Calculated properties

optB88-vdW//r2SCAN+rVV10 run on bare Cu(111) surface, reaction C8H17S* → C8H17* + S* at a full inhibitor layer of 1-octanethiol (bound by OctSH → C8H17S* + ½ H2; 6.1 per nm²), 1.48 nm² cell (remark: r2SCAN+rVV10 missed its lab check on layers' densities and losses; the products may lie far above their lowest places) finished: ΔE_rxn to the adsorbed products = 1.26 eV
optB88-vdW//rev-vdW-DF2 run on the reaction Mo(NH2)Cl4* → Mo(NH)Cl4* + H* on Mo/N-terminated β-Mo2N(001) (remark: this method puts whole depositions too far uphill) finished: energy of reaction with all species adsorbed separately = 0.09 eV